[HSE06 ΔSCF on r²SCAN+rVV10 geometries] surface-fluorinated (1̄11)-oriented monoclinic HfO₂ (fluorine areal density 18.3 nm⁻²), surface Hf atom (bonded to 3 O and 4 F, and to O of the adsorbate; 2.1 Å below the adsorbate-free surface's top heavy atom) beside intact adsorbed MeOH, surface coverage 0.76 nm⁻² (remark: its lab check passed, but had no case like this; the surface is metastable, as it has a lower form; its calibration, in a metal, may not carry over; a bond of the surface opens; less sure for a transition metal in a compound): Hf 4f7/2 core-level binding energy (CLBE, from the surface's pre-adsorption vacuum level, aligned to one measured peak) = 24.96 eV
[r2SCAN] InGaZnO₄ (amorphous, low density, 5.24 g/cm³), O atom (bonded to 3 Ga; 2.33 Å from the defect) at interstitial H (charge +1; as a hydroxyl; nearest metals Ga at 2.4 Å, Ga at 2.5 Å, Ga at 2.5 Å, Ga at 2.6 Å and Zn at 2.8 Å) (remark: such values missed their lab check; a learned potential made the glass): ¹⁷O C_Q = 6.15 MHz, electric field gradient asymmetry parameter = 0.26
[PBEsol] Chevrel phase CaMo₆S₈, r²SCAN geometry: a-axis ρ₀λ figure of merit in the constant-mean-free-path approximation = 37.7 ×10⁻¹⁶ Ω m², (ρ₀λ)_c, constant mean free path = 29.1 ×10⁻¹⁶ Ω m², resistivity-mean free path product ρλ in the constant-λ approximation (from the orientationally averaged conductivity) = 34.3 ×10⁻¹⁶ Ω m²
[PBEsol] a-SiO₂ surface at a coverage of 4.1 OH/nm², band of the O-H stretch of hydrogen-bonded OH bonded to Si (the highest in wavenumber of 3 such; one mode per cell) at the reacting site before the step O-H* + HfCl4 → O-HfCl3* + HCl, 1.5 nm² per periodic cell (remark: not checked against measurements; one small patch, and a learned potential made the glass): per-cell infrared absorption intensity for light polarized normal to the surface = 11 km/mol
[rev-vdW-DF2] elementary step Rh(C₂H₅)Cl₂* → RhCl₂* + C₂H₅* on RhAl(110) with mixed Al/Rh termination: Rh–C distance in the transition state, breaking bond = 2.33 Å, imaginary frequency of the transition state (magnitude, rigid slab) = 120 1/cm, Bader charge on the adsorbate in the transition state (net) = -1.60 e, ΔE_ZPE‡ for the forward reaction = -0.11 eV
[transition-state theory on rev-vdW-DF2//r²SCAN+rVV10] wurtzite CoO(0001) with 5.7 bridging OH per nm² (a model of cobalt's native oxide), reaction [C4H9S]* + MoCl5 → Cl* + [C4H9S]MoCl4 at a full inhibitor layer of butanethiol (bound by BuSH + OH* → C4H9S* + H2O; 5.7 per nm²), less one molecule per cell,, 1.40 nm² cell, gas at 10 Pa (remark: not checked against measurements; from a constrained structure, not a true saddle; its electronic state is in doubt; the adsorbed precursor is ionized, so this holds only at about one per cell; the top may be a constrained point on the way into the layer; this method nearly closes the oxide's gap; with estimated vibrations): Arrhenius activation energy of the reaction from the adsorbed state at 400 °C = 1.44 eV, log10 of the rate constant from the adsorbed state in s⁻¹ at 400 °C = 1.4
[HSE06 + Boltzmann transport with a constant relaxation time] CuS2 (space group Pnnm), r2SCAN structure, axes c < a < b (remark: the same calculation in r2SCAN missed its lab check on Hall coefficients for a constant mean free path): ordinary RH at 295 K (H ∥ a, low-field limit, negative if electron-like) = 1.76 ×10⁻¹⁰ m³/C, normal Hall coefficient at 295 K (low field along b, negative for n-type conduction) = 1.88 ×10⁻¹⁰ m³/C, RH (ordinary, B → 0, B ∥ c, T = 295 K, negative if electron-like) = 2.95 ×10⁻¹⁰ m³/C, ordinary Hall coefficient R0 in the weak-field limit at 295 K, averaged over directions (negative for electron-like carriers) = 2.20 ×10⁻¹⁰ m³/C
[optB88-vdW//rev-vdW-DF2] reaction Pt(MeCp)(CH3)3* → Pt(MeCp)(CH2)(CH3)2* + H* on Si-terminated PtSi(011) (axes b < a < c) (remark: the same calculation in rev-vdW-DF2 missed its lab check): Ea from the adsorbed reactant = 1.57 eV, transition-state level on the energy profile, with the gas-phase reactant as zero = 0.45 eV
[r2SCAN] indium zinc oxide (amorphous, 1 In per 3 Zn), 12 O atoms (those within 4 Å of the defect) at an O vacancy (charge +2; the missing O was bonded to 3 In and 1 Zn; nearest metals In at 2.0 Å, In at 2.2 Å, In at 2.6 Å, Zn at 2.8 Å and Zn at 2.9 Å) (remark: not checked against measurements; a learned potential made the glass; includes a lasting rearrangement of the glass; without the cell's charged background, about 0.2 eV higher per unit of positive charge): mean O 1s binding energy shift in the initial-state approximation, relative to the same atoms without the defect = 0.08 eV
[r2SCAN] amorphous In-Ga-Zn oxide (In:Ga:Zn = 3:2:1), 24 Ga atoms, defect-free, quenched sample 2 (remark: not checked against measurements; a learned potential made the glass): mean Ga 1s core-level binding-energy shift in the initial-state approximation for the 16 sites bonded to 4 O, with respect to the mean of all Ga sites = 0.06 eV, mean Ga 1s core-level binding-energy shift in the initial-state approximation for the 6 sites bonded to 5 O, with respect to the mean of all Ga sites = -0.04 eV
[BEEF-vdW on rev-vdW-DF2 geometries] clean tungsten (110) surface, ordered monolayer of the alcohol C8H18O (R-OH → RO* + ½ H2, R = octyl) (remark: not checked against measurements; a small difference, which magnifies errors): reaction energy per additional molecule as coverage goes from 3.54 to 4.04 nm⁻² (negative if favourable) = -1.8 eV, reaction energy per additional molecule as coverage goes from 4.04 to 4.72 nm⁻² (negative if favourable) = -1.5 eV
[r²SCAN on HSE06 geometries] 4H-carborundum (space group P6₃mc, no. 186), W on the Si site (W_Si), 4H, charge state -1, S = 3/2, hexagonal Si site, approximately C_3v symmetry: total spin population on the C atoms = 0.62 electrons, total spin population on the Si atoms = 0.80 electrons, total spin population on the W atoms = 1.59 electrons
[r²SCAN+rVV10] wurtzite GaN with 41.7% Er on the cation sublattice, fully relaxed, one Ga₂₈Er₂₀N₄₈ SQS, uniform switching through the layered hexagonal (P6_3/mmc) structure (remark: this method missed its lab check; real films switch at far lower fields): intrinsic Ec from the steepest slope of the path (forward) = 17.4 MV/cm, intrinsic coercive field for backward switching, from the steepest slope of the energy path = 19.9 MV/cm
[PW6B95-D3(BJ)//ωB97X-D3(BJ)] the gas-phase protolysis Mo(CH2CHCH2)Cp(CO)2 + CH3OH → Mo(CH3O)Cp(CO)2 + CH3CHCH2 (remark: the same calculation in ωB97M-V missed its lab check on activation energies; part of the path wasn't followed, so the barrier may be higher): 298 K activation enthalpy for the singlet channel measured from the separated-reactant asymptote = 93.1 kJ mol⁻¹
[scalar-relativistic r²SCAN] single gas-phase pair of neutral Cr and Ba atoms, μ < 0 if Ba is δ−, lowest-energy electronic solution found: dipole moment at a separation of 1.3 Å = 0.37 D, dipole moment at a separation of 1.4 Å = 0.43 D, dipole moment at a separation of 1.5 Å = 0.47 D, dipole moment at a separation of 1.6 Å = 0.69 D, dipole moment at a separation of 1.8 Å = 2.39 D, dipole moment at a separation of 2 Å = 5.28 D
[ωB97M-V/SMD//B3LYP-D4] the second intermediate in the aqueous oxidation of the Ge-Ge bond of GeF3-GeH3 (a cluster model of germanium) by peracetic acid, 3 further explicit waters, etchant at 1 mol/L, multistep oxidation; at this point: with the bond broken and nothing in its place: partial charge on the central Ge from IAO population analysis = 1.01 e, partial charge on the leaving germanium from intrinsic atomic orbital analysis = 0.83 e
[optB88-vdW//rev-vdW-DF2] reaction Mo((CH3)3CNH2)((CH3)3CN)N* → Mo((CH3)3CN)N* + (CH3)3CNH2* on Mo/N-terminated β-Mo2N(001) (remark: this method puts whole depositions too far uphill; the program warned about an electronic state): reaction energy with each species adsorbed separately = 0.03 eV
[LAK on r²SCAN geometries] amorphous In2O3, O atom (bonded to 4 In at 2.15 to 2.32 Å), defect-free, quenched sample 1 (remark: such values missed their lab check; a learned potential made the glass; the sign means little, as η is near 1): ¹⁷O C_Q = 1.27 MHz
[optB88-vdW//rev-vdW-DF2] CH₃CHO_ads → CH₃CO_ads + H_ads on silicon-terminated CoSi₂(111) (remark: the same calculation in rev-vdW-DF2 missed its lab check): Ea from the adsorbed reactant = 0.76 eV, transition-state level on the energy profile, with the gas-phase reactant as zero = -0.33 eV
[PBEsol ΔSCF on HSE06 geometries] a-Al₂O₃ on bixbyite-type In₂O₃(001), O atom (bonded to 2 Al at 1.77 to 1.90 Å and 1 In at 2.11 Å; 1.6 Å from the defect's centre; 0.7 Å into the amorphous Al2O3 from the interface) at an O vacancy (charge +2; 1.2 Å into the amorphous Al2O3 from the interface) in a stack (remark: atoms' shifts narrowly missed their lab check; one small model of the interface; includes this model's interface dipole): core-level O 1s binding-energy shift (relative to the mean line inside the bixbyite In2O3 without the defect) = 1.76 eV, initial-state part of the O 1s shift (relative to the mean line inside the bixbyite In2O3 without the defect) = 0.90 eV, final-state (screening) part of the O 1s shift (relative to the mean line inside the bixbyite In2O3 without the defect) = 0.86 eV
[LAK on r²SCAN geometries] Sn-doped InAs (F-43m, 6.6×10²⁰ cm⁻³, 3.7% of In sites substituted), periodic dopant array, charge state q = 0, cell fixed to the undoped r2SCAN+rVV10 lattice, no SOC (remark: not checked against measurements): rms electron–impurity matrix element times supercell volume at momentum transfer 0.60 Å⁻¹, 1.21 eV from the band edge = 180 eV Å³
[r²SCAN+rVV10] polar orthorhombic (Pca21) HfO2 with Sc on 3.12% of the cation sites and Ta on 3.12% of the cation sites, stress-free, one quasi-random Hf30ScTaO64 cell, uniform polarization reversal through the tetragonal structure: average anion displacement during polarization switching, measured against the cations = 0.572 Å, Z* of an anion averaged over its travel = -1.95 e
[PBEsol on HSE06 geometries] alpha-aluminum(III) oxide, H-Ge pair (Hᵢ–Ge_Al), charge -1, spin 1/2, about C3 symmetry, nucleus: Al with 6 O at 1.80 to 1.99 Å, 3.83 Å from the atom with the most spin, mean of 3 alike (remark: the isotropic part lacks core polarization): isotropic ²⁷Al HFCC = 5.17 MHz, ²⁷Al dipolar hyperfine coupling b (A∥ = a_iso + 2b) = 0.57 MHz
[transition-state theory with Eckart tunneling on r²SCAN-D4//ωB97X-D3(BJ)] reaction of TiI₄ with Si₂H₆ to form Ti(SiH₃)I₃ and SiH₃I in the gas phase (remark: not checked against measurements): log10 of the bimolecular rate constant in cm³/(molecule·s) at 100 °C (high-pressure limit) = -38.0, log10 of the bimolecular rate constant in cm³/(molecule·s) at 200 °C (high-pressure limit) = -33.0, log10 of the bimolecular rate constant in cm³/(molecule·s) at 300 °C (high-pressure limit) = -29.7, log10 of the bimolecular rate constant in cm³/(molecule·s) at 400 °C (high-pressure limit) = -27.3
[r²SCAN-D4/SMD//B3LYP-D4] aqueous cleavage of the Zn-O bond of Zn(OH)(H2O)2-OZn(OH)(H2O)2 (a cluster model of an oxide of In, Ga, Zn or Sn, such as IGZO or ITO) by acetic acid, 3 additional explicit waters, etchant concentration 1 mol/L, via initial coordination of the entering group to the metal (remark: this method missed its lab check; the change with temperature is unreliable; the metal has fewer neighbors than in many solids, so may react far more easily than its film; the metal may hold too few waters; ωB97M-V's barriers on metals are below measured ones; forms with a further bridge, which can be much lower, were left out): log₁₀(k_TST/s⁻¹) per bond (80 °C, [etchant] = 1 M) = 8.6
[DD-PBE0 on HSE06 geometries] monoclinic zirconium(IV) oxide (space group P2₁/c, no. 14), vacancy-Cl pair (Vac_O–Cl_O), charge -2, spin 1/2, on the O site with 4 Zr at a mean 2.21 Å and the O site with 3 Zr at a mean 2.09 Å, about C1 symmetry, nucleus: Zr with 5 O at 2.13 to 2.45 Å and 1 Cl at 2.41 Å, 3.19 Å from the atom with the most spin (remark: hardly checked against measurements for such a metal; much of the isotropic part may be the PAW potential's error; the isotropic part is numerically unsure by about 3 MHz; the orbital term is left out, and may be large; the isotropic part lacks core polarization): a_iso(⁹¹Zr) = -0.35 MHz
[rev-vdW-DF2] the reaction Ni(Me-amd)* + H* → Ni* + HMe-amd* on Al/Ni-terminated NiAl(110), HMe-amd: N,N'-dimethylacetamidine, Me-amd: N,N'-dimethylacetamidinate (remark: this method missed its lab check; the saddle is only one stage's, and another may be higher; DFT didn't follow the whole path): energy barrier measured from the isolated adsorbed reactants = 1.09 eV
[a collision-limit estimate on ωB97M-V//PBE0-D3(BJ)] the gas-phase reaction [Sr(OMe)2]2 → 2 Sr(OMe)2 (remark: not checked against measurements): upper-limit estimate of log10(k∞ / s⁻¹) at T = 200 °C = -6.3, upper-limit estimate of log10(k∞ / s⁻¹) at T = 300 °C = -1.7, upper-limit estimate of log10(k∞ / s⁻¹) at T = 400 °C = 1.5
[r²SCAN+rVV10] polar orthorhombic (Pca21) HfO2 with Er on 12.5% of the cation sites and compensating vacancies on 3.12% of the O sites, stress-free, one quasi-random Hf28Er4O62 cell, single domain, axis 1 the long one and 3 along the polarization as counted from fluorite (remark: not checked against measurements): piezoelectric tensor element e33 = -0.70 C/m², piezoelectric tensor element e31 = -0.07 C/m², piezoelectric tensor element e32 = -1.06 C/m², piezoelectric tensor element e15 = 0.25 C/m², piezoelectric tensor element e24 = 0.66 C/m²
[PBEsol ΔSCF on r²SCAN+rVV10 geometries] bare RuAl(110), surface Ru atom (bonded to 6 Al and 4 Ru, and to N of the adsorbate; 0.1 Å above the adsorbate-free surface's top heavy atom; one of 2 alike) beside intact adsorbed N2H4, coverage 1.00 per nm² (remark: its lab check passed, but had no case like this): Ru 3d5/2 relative binding energy (substrate line set to zero) = 0.20 eV
[PBE0-D3(BJ)//ωB97X-D3(BJ)] the gas-phase dissociative electron attachment e⁻ + Ta(vinyl)F4 → Ta(vinyl)F3⁻ + F (remark: not checked against measurements): thermodynamic energy threshold E_thr at 0 K = 4.89 eV
[HSE06 on r²SCAN geometries] non-crystalline In–Ga–Zn oxide with [In]:[Ga]:[Zn] = 10:1:1, O atom (bonded to 3 In and 1 Zn at 2.04 to 2.24 Å), quenched structure 4, no defects (remark: such values missed their lab check; a learned potential made the glass; the sign means little, as η is near 1): ¹⁷O C_Q = 1.98 MHz